DFT-r2SCAN gives Cl on O's site in amorphous In-Ga-Zn oxide (In:Ga:Zn = 2:3:1) (charge -1, as a chloride ion, with two electrons trapped near it, with Cl bonded to In at 2.53 Å, Zn at 2.68 Å) (remark: a learned potential made the glass; the ion has left its site, so it's more like an interstitial near a neutral vacancy) a highest harmonic wavenumber of the defect with the host atoms frozen of 243 cm-1 and a q_Bader of that Cl of -0.67 e.

DFT-r2SCAN gives interstitial chlorine in amorphous indium gallium zinc oxide (In:Ga:Zn = 1:3:6) (charge -1, as a chloride ion, with Cl bonded to Zn at 2.53 Å, Ga at 2.58 Å, Zn at 2.71 Å, Zn at 2.77 Å, In at 2.84 Å) (remark: a learned potential made the glass) a highest harmonic wavenumber of the defect with the host atoms frozen of 253 cm-1 and a q_Bader of that Cl of -0.70 e.

DFT-r2SCAN gives a substitutional nitrogen impurity (N_O) in low-density (5.24 g cm⁻³) amorphous InGaZnO4 (charge -1, as a nitride ion, with N bonded to Ga at 1.79 Å, Ga at 1.84 Å, Zn at 1.90 Å) (remark: a learned potential made the glass; in a larger cell the conduction band may take its electrons) a highest harmonic wavenumber of the defect with the host atoms frozen of 898 cm-1 and a q_Bader of that N of -1.61 e.

DFT-r2SCAN gives substitutional F at the O site in a-InGaZnO with In:Ga:Zn = 2:1:1 (charge +1, as a fluoride ion, with F bonded to Zn at 2.11 Å, In at 2.26 Å, In at 2.27 Å, In at 2.38 Å) (remark: a learned potential made the glass) a highest harmonic wavenumber of the defect with the host atoms frozen of 325 cm-1 and a q_Bader of that F of -0.80 e.

DFT-r2SCAN predicts that interstitial F in non-crystalline In-Zn oxide of metal ratio In:Zn = 2:1 (charge -1, as a fluoride ion, with F bonded to Zn at 2.04 Å, In at 2.21 Å, In at 2.54 Å) (remark: a learned potential made the glass) has a highest harmonic wavenumber of the defect with the host atoms frozen of 404 cm-1 and a q_Bader of that F of -0.82 e.

DFT-r2SCAN predicts that interstitial chlorine in amorphous indium gallium zinc oxide (In:Ga:Zn = 5:1:3) (charge -1, as a chloride ion, with Cl bonded to Zn at 2.54 Å, Zn at 2.54 Å, Zn at 2.62 Å, In at 2.93 Å) (remark: a learned potential made the glass) has a highest harmonic wavenumber of the defect with the host atoms frozen of 219 cm-1 and a q_Bader of that Cl of -0.69 e.

DFT-r2SCAN predicts that interstitial Cl in non-crystalline Ga-Zn oxide of metal ratio Ga:Zn = 1:5 (charge -1, as a chloride ion, with Cl bonded to Zn at 2.25 Å, Zn at 2.62 Å) (remark: a learned potential made the glass) has a highest harmonic wavenumber of the defect with the host atoms frozen of 264 cm-1 and a q_Bader of that Cl of -0.66 e.

DFT-r2SCAN gives Cl on O's site in amorphous In-Ga-Zn oxide (In:Ga:Zn = 3:2:1) (charge -1, as a chloride ion, with two electrons trapped near it, with Cl bonded to Ga at 2.33 Å, In at 2.52 Å) (remark: a learned potential made the glass; in a larger cell the conduction band may take its electrons) a highest harmonic wavenumber of the defect with the host atoms frozen of 259 cm-1 and a q_Bader of that Cl of -0.63 e.

DFT-r2SCAN predicts that interstitial F in non-crystalline In-Ga oxide of metal ratio In:Ga = 2:1 (charge -1, as a fluoride ion, with F bonded to Ga at 2.07 Å, In at 2.24 Å, In at 2.29 Å) (remark: a learned potential made the glass) has a highest harmonic wavenumber of the defect with the host atoms frozen of 367 cm-1 and a q_Bader of that F of -0.81 e.

DFT-r2SCAN gives interstitial F in non-crystalline In-Ga oxide of metal ratio In:Ga = 1:2 (charge -1, as a fluoride ion, with F bonded to Ga at 2.00 Å, In at 2.17 Å) (remark: a learned potential made the glass) a highest harmonic wavenumber of the defect with the host atoms frozen of 391 cm-1 and a q_Bader of that F of -0.80 e.

DFT-r2SCAN predicts that substitutional N at the O site in a-InGaZnO with In:Ga:Zn = 1:2:1 (charge -1, as a nitride ion, with N bonded to Ga at 1.96 Å, Zn at 1.97 Å, In at 2.13 Å, In at 2.16 Å) (remark: a learned potential made the glass) has a highest harmonic wavenumber of the defect with the host atoms frozen of 655 cm-1 and a q_Bader of that N of -1.63 e.

DFT-r2SCAN gives substitutional F at the O site in a-InGaZnO with In:Ga:Zn = 4:2:3 (charge -1, as a fluoride ion, with two electrons trapped near it, with F bonded to Zn at 2.15 Å, In at 2.20 Å, Zn at 2.26 Å) (remark: a learned potential made the glass; in a larger cell the conduction band may take its electrons) a highest harmonic wavenumber of the defect with the host atoms frozen of 318 cm-1 and a q_Bader of that F of -0.81 e.